- ordered Ga0.25Al1.75O3 in R-3, self-localized electron: DFT (r2SCAN) trapping energy 0.56 eV, level below conduction band 2.49 eV, distortion energy 1.93 eV
- tetragonal PbTiO3, interstitial ruthenium: hybrid DFT (HSE06) (remark: further charges may be stable) zero phonon line (electron capture at charge +2) 1.73 eV, relaxation energy (electron capture at charge +2) 1.16 eV
- AgBSe2 (101) in I-42d, outermost layer Ag, subsurface Se, from the bulk band edges: hybrid DFT (HSE06) ionization potential 5.23 eV
- SnIrS4 in P2/m: r²SCAN+rVV10 layer net moment 0.79 μB per formula unit, layer thickness between outermost nuclei 2.77 Å, layer spacing in the crystal 5.35 Å, shortest contact between layers 2.98 Å
- wolframite-type GaTaO4 in P2/c, Ta on Ga's site: DD-RSH-CAM transition level above valence band (+2/+1) 5.00 eV, transition level below conduction band (+2/+1) 1.35 eV, transition level above valence band (+1/0) 5.53 eV, transition level below conduction band (+1/0) 0.82 eV, transition level above valence band (0/-1) 5.79 eV, transition level below conduction band (0/-1) 0.56 eV
- Ga2TeS2 in I4_1md, vacant gallium site, at the allowed chemical potentials that minimize its formation energy: r²SCAN+rVV10 with HSE06 band edges formation energy with Fermi level in mid gap 1.58 eV
- CaMgSi2O6 in C2/c, Mn on Mg's site: r²SCAN with HSE06 band edges (remark: further charges may be stable; Its formation energy is below zero at every Fermi level, so either the crystal takes up this defect in bulk, or a competing phase that would limit it isn't listed) emission width at 300 K (electron capture at charge +1) 0.83 eV
- fluorite-type CaF2, interstitial copper (Cu_i) diffusion, q = +1: hybrid DFT (HSE06) (remark: r2SCAN's value in the smaller cell, where this and the later corrections are taken, differs from the larger cell's by 0.27 eV; this method missed its lab check) migration barrier (in all three dimensions) 1.52 eV